Task: estimate the r2SCAN+rVV10 on r2SCAN geometries result for cleavage along a (111) plane decorated with C interstitials in Al [Fm$\bar{3}$m] (C coverage 3.63 atoms nm⁻² or 1 per 4 primitive 1×1 cells, no net cell charge, cleavage through a 2.30 Å interlayer gap) (remark: not checked against measurements).
Answer: change in work of separation per C solute atom vs. the undoped crystal, without surface relaxation 0.66 eV, σ$_{max}$ of the rigid traction–separation curve (estimated at the r²SCAN peak position) 15.2 GPa and relative change in maximum cleavage stress with respect to the pristine crystal, estimated at the separation where the r²SCAN traction peaks 8.9 %